DFT-HSE06 gives a Cl substitutional on N in AlN (charge -1, spin 1/2, about Cs symmetry, nucleus: Al with 4 N at 1.83 to 1.90 Å, 5.22 Å from the atom with the most spin, mean of 4 alike) a ²⁷Al nuclear quadrupole coupling constant (NQCC) of -3.75 MHz, an EFG asymmetry (Vxx − Vyy)/Vzz of 0.41, a spin density integrated over the atom's Voronoi cell of 0.005 electrons, a s-orbital spin population in the atom's PAW sphere of 0.002 electrons and a p-orbital spin population in the atom's PAW sphere of 0.002 electrons.

DD-PBE0 on HSE06 geometries predicts that Ge on Al's site next to a vacancy of Al in α-Al2O3 (R-3c) (charge -1, spin 1/2, about C1 symmetry, nucleus: Al with 6 O at 1.83 to 1.96 Å, 1.87 Å from the atom with the most spin) has a ²⁷Al nuclear quadrupole coupling constant (NQCC) of -1.96 MHz and a spin density integrated over the atom's Voronoi cell of -0.007 electrons.